First-principles data

* gaseous AsH2(vinyl), name: vinylarsine: ωB97M-V without VV10//ωB97X-D3(BJ) magnitude of the dipole moment 0.72 D